DFT results

compound; case; functional; remark; result
COOH adsorbed on Ru(0001) precovered with 2.9 PF3 per nm²; 1.02 nm² cell; optB88-vdW//rev-vdW-DF2; the same calculation in rev-vdW-DF2 missed its lab check on clean surfaces; "formation energy relative to H₂O(g), CH₄(g) and H₂(g) 0.89 eV; coverage-induced change in adsorption energy from the clean surface (positive if weaker) -0.06 eV"
CH₃O adsorbed on Cl-precovered Mo(110) with 5.3 Cl atoms per nm²; lateral cell area: 1.12 nm²; RPBE//rev-vdW-DF2; the same calculation in rev-vdW-DF2 missed its lab check on clean surfaces; "formation energy relative to CH₄(g), H₂O(g) and H₂(g) 0.88 eV; coverage-induced change in adsorption energy from the clean surface (positive if weaker) 0.58 eV"
adsorbed N atom on CO-precovered Rh(111), CO precoverage 9.9 × 10¹⁴ cm⁻²; lateral cell area: 1.01 nm²; RPBE//rev-vdW-DF2; the same calculation in rev-vdW-DF2 missed its lab check on clean surfaces; "formation energy relative to NH₃(g) and H₂(g) 1.53 eV; coverage-induced change in adsorption energy from the clean surface (positive if weaker) 0.77 eV"
CH2OH adsorbed on Ir(111) precovered with 7.8 Cl per nm²; 1.03 nm² cell; r²SCAN+rVV10//rev-vdW-DF2; "the same calculation in rev-vdW-DF2 missed its lab check on clean surfaces; the layer rearranges into a higher form than its reference, and a lower one may exist; the search may have missed a lower arrangement of the layer"; "formation energy relative to CH₄(g), H₂O(g) and H₂(g) 1.25 eV; coverage-induced change in adsorption energy from the clean surface (positive if weaker) 0.57 eV"